DFT results

Bi2Ba in C2/m, No. 12 | r²SCAN+rVV10 | average Bader volume per Ba atom 31.1 Å³ | average Bader volume per Bi atom 43.1 Å³
CrRhSbO6 in P42nm | r²SCAN+U | average Bader volume per Cr atom 7.5 Å³ | average Bader volume per Rh atom 10.9 Å³ | average Bader volume per Sb atom 9.0 Å³ | average Bader volume per O atom 11.4 Å³
LuP5O14 in C2/c, No. 15 | r2SCAN | average Bader volume per Lu atom 11.4 Å³ | average Bader volume per P atom 2.9 Å³ | average Bader volume per O atom 16.0 Å³
calcium carbide in Immm, No. 71 | r2SCAN | average Bader volume per Ca atom 13.0 Å³ | average Bader volume per C atom 18.0 Å³
TeO3 in Pnma | r2SCAN | average Bader volume per Te atom 8.2 Å³ | average Bader volume per O atom 13.0 Å³
LiAlBr4 in P-42c | r²SCAN+rVV10 | average Bader volume per Li atom 3.8 Å³ | average Bader volume per Al atom 5.3 Å³ | average Bader volume per Br atom 42.4 Å³
PtSrAs in P6_3/mmc, No. 194 | r2SCAN | average Bader volume per Sr atom 18.6 Å³ | average Bader volume per Pt atom 27.9 Å³ | average Bader volume per As atom 24.5 Å³
In4PtSc5 in P4/mmm, No. 123 | r2SCAN | average Bader volume per Sc atom 13.0 Å³ | average Bader volume per Pt atom 26.7 Å³ | average Bader volume per In atom 30.9 Å³